Calculated properties

With r2SCAN, we obtain for Mn₃Pt₄Ga (space group I4/mmm) a calculated band gap including spin-orbit coupling of 0.00 eV.
Calculations on ScHf₃N (space group Pmn2₁) with r2SCAN yield a calculated band gap including spin-orbit coupling of 0.00 eV.